Within r²SCAN, Y5HfZn6 (space group Immm, no. 71) is found to have a calculated electronic band gap E_g with SOC included of 0.00 eV.
NaGdTeS (space group R3m) was studied in r²SCAN+rVV10, where its EFG V_zz (Na) equals -0.036 ×10²¹ V/m², its EFG asymmetry parameter η at the Na site equals 0.00, its magnitude of the Na quadrupole coupling constant equals 0.089 MHz, its highest ν_NQR(Na) equals 0.045 MHz, its EFG V_zz (Gd) equals 3.17 ×10²¹ V/m² and its EFG asymmetry parameter η at the Gd site equals 0.01.
Na2CaVCl6 (space group R3, no. 146) was studied in r²SCAN+U, where its electron effective mass in the ab plane equals 5.4 m₀ and its effective electron mass in the c direction equals 4.9 m₀.
Within r²SCAN, Mg4IrIn3 (space group P4/mmm) is found to have a shortest Mg–Ir bond length of 2.67 angstrom and a shortest Mg–In bond length of 3.15 angstrom.